DFT results

Co2Al3 [P-3m1]; DFT (LDA); elastic constant C33 324.1 GPa; elastic constant C44 86.46 GPa; Poisson's ratio (Hill average) 0.261; longitudinal speed of sound in a polycrystal 7.338 km/s; transverse speed of sound in a polycrystal 4.171 km/s; elastic Debye temperature 587.6 K
TaSiP [P4/nmm]; DFT-PBEsol; elastic constant C33 432.9 GPa; elastic constant C44 79.84 GPa; Poisson's ratio (Hill average) 0.254; longitudinal speed of sound in a polycrystal 6.151 km/s; transverse speed of sound in a polycrystal 3.533 km/s; elastic Debye temperature 475.7 K